Calculated properties

Crystal & System & Theory & Mean length of its Zr-O bonds to the surface (before the kick) [Å] & Length of its Zr-Cl bond to the surface (before the kick) [Å] & Length of its Cl-Zr bond to the surface (before the kick) [Å] & Zr-Cl bond length within the group (before the kick) [Å] & Total Bader charge of the group (before the kick) [e] & Bader charge of the kicked Zr (before the kick) [e] \\
\hline
originally bare monoclinic ZrO$_{2}$($\bar{1}$11) on which O has been replaced by 2 Cl at 3.0 per nm² & recoil ejection of ZrCl from the surface, kick away from the surface along its normal, on ZrCl as a whole incl. bridging ligands, 4 Zr-O, 1 Zr-Cl and 1 Cl-Zr anchoring bonds, Zr 2.35 Å below the topmost atom, 1.33 nm² cell, 0 K & r2SCAN meta-GGA & 2.05 & 2.77 & 2.65 & 2.56 & 1.89 & 2.56 \\